Simulation summary

formula & symmetry & case & method & remark & result \\
\hline
CaPd2As2 & I4/mmm & (100) surface, 4.3 Å film & PBEsol & - & surface formation energy 0.84 J/m² \\
(100)-oriented tetragonal WAlBi surface & I4mm & 7.0 Å thin film & PBE & - & average nearest-neighbor distance 2.616 angstrom; distance between the top and bottom atomic planes of the slab 8.222 angstrom; smallest interatomic separation 2.348 angstrom \\
trigonal LiAuSn2 & P-3m1 & - & PET-OMAD-S (machine-learned potential) & without LO-TO splitting & highest optical phonon frequency at Γ 385 1/cm \\
monoclinic In4GaAlP6 & Cm & - & PBEsol & - & calculated energy gap 0.77 eV \\